Computed values

aqueous cleavage of the Zn-O bond of Zn(OH)(H2O)2-OZn(OH)(H2O)2 (a cluster model of an oxide of In, Ga, Zn or Sn, such as IGZO or ITO) by water (helped by NH3), 3 additional explicit water molecules, 1 M etchant, hydrolysis / PBE0-D3(BJ)/SMD//B3LYP-D4 (remark: this method missed its lab check; includes the metal's uptake of water; the metal may hold too few waters; forms with a further bridge, which can be much lower, were left out) / Gibbs energy of the transition state relative to the separated reactants (Zn-O breaks, 25 °C): 13.9 kJ/mol
hydrolysis of Zr(OH)3–OZr(OH)3 (a cluster mimicking ZrO2) at the Zr–O bond promoted by NH3(aq), 3 additional explicit water molecules, 1 M etchant, hydrolysis / ωB97M-V/SMD//B3LYP-D4 (remark: this method missed its lab check; in ωB97M-V/SMD it lies below a neighboring minimum, so is no barrier from that side; includes the metal's uptake of water; the metal may hold too few waters; forms with a further bridge, which can be much lower, were left out) / Gibbs energy of the transition state relative to the separated reactants (Zr-O breaks, 25 °C): -49.3 kJ/mol
Si-Br scission by OH⁻ (aq., Si(SiH3)3-Br cluster for post-halogen-etch Si), direct reaction in 1 M etchant without forming an adduct, 6 extra explicit solvent waters / r²SCAN-D4/SMD//B3LYP-D4 (remark: this method missed its lab check; no saddle was found, so a constrained structure stands in for it) / Gibbs energy of the transition state relative to the separated reactants (Si-O forms, Si-Br breaks and 2 H transfers, 25 °C): 31.3 kJ/mol